Calculated properties

In2GaSe2S, sheet, +0.75% uniaxial strain along a shortest lattice vector by DFT (PBEsol) → electron affinity χ 4.5 eV